DFT results

| compound | case | theory | remark | transition level above valence band of amorphous ZrO2 (+2/+1) [eV] |
|---|---|---|---|---|
| oxygen-vacancy–hydrogen complex near the interface of an amorphous ZrO2 film on amorphous Al2O3 | 5.2 Å from interface 1 on the amorphous Al2O3 side | TASK | one site in one model; one charge is only metastable; the glass itself may hold the carrier; the passivant doesn't stay bonded at the defect; includes a wider rearrangement of the stack; the same calculation in HSE06 missed its lab check | -0.82 |
| an O vacancy near the interface of amorphous ZrO2 on amorphous SiO2 | 2.0 Å into the amorphous ZrO2 from interface 2, at a site bonded to 3 Zr | HISS | one site in one model; a metastable level in HSE06; the glass itself may hold the carrier; not converged with the cell's size; a lower structure may be missing; the same calculation in HSE06 missed its lab check | 5.63 |